DFT results

SevenNet-0 (machine-learned potential) gives trigonal Al2AsP (P3m1, #156) (-4.5% equibiaxial strain in (11-20), other strain components zero) an energy relative to the unstrained cell of 53.98 meV/atom and a mean in-plane stress, positive in tension of -9.387 GPa.